First-principles data

a-InGaZnO4 (low density, 4.75 g/cc), Ga atom (bonded to 4 O; 3.87 Å from the defect) at interstitial H (charge -1; as H on metal; nearest metals Ga at 1.6 Å, Zn at 2.4 Å, Ga at 3.3 Å, Zn at 3.4 Å and Zn at 3.5 Å) by DFT (r2SCAN) (remark: not checked against measurements; a learned potential made the glass; usually not the lowest form at this charge; without the cell's charged background, about 0.2 eV higher per unit of positive charge; with the core hole its sign may differ) -> initial-state Ga 1s binding-energy shift (relative to its element's mean in the defect-free film) 0.01 eV, initial-state Ga 1s binding-energy shift (relative to the same atom without the defect) -0.03 eV